{"compound": "beta-Si3N4", "space_group": "P63/m", "system": "boron replacing silicon next to carbon replacing silicon (BSi–CSi), charge +1, Cs symmetry, atom: the defect's B, with 4 N as neighbours", "method": "r2SCAN", "remark": "further local modes may be missing", "Einstein frequency along the stiffest axis (all other atoms fixed) [cm-1]": 748, "second-highest vibrational wavenumber from the single-atom partial Hessian (all other atoms frozen) [cm-1]": 743, "single-atom vibrational frequency in the softest direction with all other atoms frozen [cm-1]": 627}